compound, space group, case, measured, method, remark, result
Ba2RhNi, R3m, "neutral vacant Ni site, 28-atom supercell, elemental reference states", -, SOGGA, doubtful: it includes the strain energy of another functional's geometry, formation enthalpy 1.0 eV
CuIn4AlO8, F-43m, "neutral Cu antisite on the In site, 28-atom supercell, elemental reference states", -, HSE06 hybrid DFT, doubtful: it includes the strain energy of another functional's geometry, formation enthalpy 1.6 eV
WMoSiGe3, Amm2, -, -, GGA-PBEsol, -, volume per atom 15 Å³/atom
Mn4Co3Ni, I4/mmm, -, -, r2SCAN meta-GGA, -, DOS near E_F (about ±0.2 eV) 0.699 states/eV per atom; near-E_F spin polarization 84.42 %; max. atomic spin moment m_s 3.284 μ_B
TiMo3Se3Te5, P1, "Sb at the Se position (next to 1 Mo and 2 Ti), 1/6 substitution", -, DFT-LDA, -, DOS near E_F (about ±0.4 eV) 0.539 states/eV per atom
Ti4Ir7Si6, Im-3m, "Nb at the Ti position, 1/8 substitution", -, GGA-PBEsol, -, unit-cell parameter a 7.859 Å; mean dopant–neighbour distance over the 12 closest atoms 2.810 Å; lattice volume change on a per-atom basis 0.336 %
Ag5Al2, I4/mmm, "(110) surface, 8.7 Å film", -, GGA-PBEsol, doubtful, work function Φ 4.4 eV
quicklime, -, "Sn at the Ca position, 1/16 substitution", undoped CaO (Fm-3m): band gap 7.0 eV, HSEsol, -, calculated largest energy gap near the Fermi level 3.008 eV; calculated gap between the highest occupied and lowest unoccupied levels 3.008 eV
SrTaNO2, P4mm, "neutral vacant Ta site, periodic cell with 30 atoms", "undoped SrTaNO2 (perovskite, I4/mcm): optical gap 2.1 eV (powder, 298 K, diffuse reflectance onset)", HSE06 hybrid DFT, -, calculated largest energy gap near the Fermi level 1.034 eV; calculated gap between the highest occupied and lowest unoccupied levels 1.010 eV; max. atomic spin moment m_s 2.442 μ_B
La2AsSe, Pmmn, "neutral As vacancy, 32-atom cell, from the pure elements", -, PET-OMat-S (machine-learned potential), -, formation enthalpy 3.9 eV
nickel, R-3m, "(0001) facet, d_slab = 12.0 Å", -, GGA-PBEsol, -, magnetization M 0.7 μB/atom
LaRu2SiAs, I4mm, -, -, GGA-PBEsol, -, C33 185.0 GPa; C44 84.65 GPa; Hill-averaged Poisson ratio 0.248; v_L (polycrystal) 5.514 km s⁻¹; aggregate shear-wave velocity V_S 3.191 km s⁻¹; Debye characteristic temperature from elastic data 404.7 K
germanium disulfide, P4_2/nmc, "Re at the Ge position, 1/8 substitution", -, r2SCAN meta-GGA, doubtful: it includes the strain energy of another functional's geometry, ΔE_sub 1.2 eV
Sc3Cu2Zn3, P-62m, "neutral He interstitial, periodic cell with 24 atoms", -, optPBE-vdW, -, DOS near E_F (about ±0.4 eV) 0.758 states/eV per atom
Fe5W3B8, C2, -, -, r2SCAN meta-GGA, -, "DOS near E_F (about ±0.4 eV) 0.424 states/eV per atom; near-E_F spin polarization -16.39 %; max. atomic spin moment m_s 2.405 μ_B; E_mix (ref. WB and FeB, both I41/amd) 52.55 meV per atom"
ordered Ta0.2Nb0.8N, Cm, "O at the N position (site 4 of 5), dopant: O, 20%", -, r2SCAN meta-GGA, -, unit-cell parameter a 7.733 Å; b 2.946 Å; cell parameter along the c axis 10.09 Å; mean dopant–neighbour distance over the 6 closest atoms 2.253 Å; lattice volume change on a per-atom basis 0.526 %
In6AsSb5, C2, -, -, DFT-LDA, -, calculated gap between the highest occupied and lowest unoccupied levels 0.000 eV
Mg3Ga2GeO8, Cm, "neutral Mg antisite on the Ga site (site 2 of 2), 28-atom supercell, elemental reference states", -, optPBE-vdW, doubtful: it includes the strain energy of another functional's geometry, formation enthalpy 0.0 eV
Au4CuGa2, Pbam, "(110) facet, d_slab = 10.9 Å", -, r2SCAN+SOC, doubtful: it includes the strain energy of another functional's geometry, γ_surf 0.8 J m-2
Li2MgTiO4, I-4m2, "(100) facet, d_slab = 6.0 Å", -, r2SCAN meta-GGA, -, E_vac − E_VBM 5.8 eV
La2CuO4, Cmce, "Sc substituting for La, 1 in 8", -, HSE12, -, DOS near E_F (about ±0.4 eV) 0.104 states/eV per atom
LaPtGe2, Cmcm, "(001) facet, d_slab = 11.0 Å", -, PET-OMAD-S (machine-learned potential), -, γ_surf 0.9 J m-2
Mg5Sb, Cmmm, "(100) facet, d_slab = 6.6 Å", -, r2SCAN meta-GGA, -, γ_surf 0.7 J m-2
Ti2GaN MAX phase, -, "Hg at the Ga position, 1/8 substitution", -, r2SCAN meta-GGA, -, DOS near E_F (about ±0.4 eV) 0.423 states/eV per atom
Y4MnRe5Ni2Si8, I-42m, -, -, SevenNet-l3i5 (machine-learned potential), -, "G_VRH 47.50 GPa; E_VRH 129.1 GPa; highest Gamma-point phonon wavenumber of the calculated cell 442.4 cm⁻¹; E_mix (ref. Y2Mn3NiSi4 and Y2Re3NiSi4, both P-4m2) -0.679 meV per atom; Hill-averaged Poisson ratio 0.358; v_L (polycrystal) 5.063 km s⁻¹"
Ti3SiO8, P2/m, "neutral Ti antisite on the Si site, 48-atom supercell, elemental reference states", -, GGA-PBEsol, -, formation enthalpy -1.2 eV
NiRhF6, P312, -, -, HSE12s, doubtful, calculated largest energy gap near the Fermi level 2.659 eV
titanium digermanide, P6_222, -, -, r2SCAN-L, -, DOS near E_F (about ±0.4 eV) 0.457 states/eV per atom
phi-AgIn2, I4/mcm, -, -, HISS, -, DOS near E_F (about ±0.4 eV) 0.340 states/eV per atom
BaRhCu2, R3m, "neutral Rh antisite on the Cu site (site 2 of 2), 32-atom supercell, elemental reference states", -, GGA-PBEsol, -, formation enthalpy 0.0 eV
Tl2ZnF4, I4/mmm, "(100) facet, d_slab = 4.1 Å", -, GGA-PBEsol, -, electron affinity (EA) 2.4 eV
lanthanum fluorosulfide, P-6m2, "(11-20) facet, d_slab = 12.3 Å", -, GGA-PBEsol, -, electron affinity (EA) 3.3 eV